Within HSE06@PBE, a nanosheet of MoTe4Br (uniaxial strain ε_yy = +1%, y in-plane and ⊥ shortest lattice vector) is found to have a theoretical minimum direct band gap of 1.631 eV. A nanosheet of ZnSnS2 (constrained to the SnZnSe2 lattice) was studied in PBE0@PBE (remark: doubtful), where its EA equals 4.24 eV. Within LAK, YLuO3 (P3m1) (+3% biaxial strain in the (0001) plane) is found to have an orientationally averaged effective hole mass (harmonic average) of 0.997 m_0, a strain energy per atom of 19.93 meV per atom and an average in-plane stress (tensile positive) of 8.069 GPa. Within GFN1-xTB (tight binding), Ge5C3 (P-43m) (+2% uniaxial strain along [001]) (remark: without LO-TO splitting) is found to have a highest-frequency Γ mode without LO–TO splitting of 506 cm^-1. Within PBE, Ga5InP6 (#8) (+3% biaxial strain parallel to (001)) is found to have a maximum distance from P to its first-shell neighbors of 2.577 Å and a strain perpendicular to the (001) plane of -2.415 %. Pb4Sn4C5Ge3 (#156) was studied in optB88-vdW, where its density of electronic states g(E) within roughly 0.4 eV on either side of the Fermi level equals 0.313 states/eV per atom. Within HSE06@PBE, NaHNb2O6 (#146) is found to have a theoretical VBM–CBM gap of 4.68 eV. Within LDA, Zr4As5P3 (#6) (sheared by +2.25% between the [010] and [100] axes) is found to have an average nearest-neighbor distance of 2.622 Å, a minimum first-shell distance around As of 2.447 Å and a maximum distance from As to its first-shell neighbors of 2.968 Å.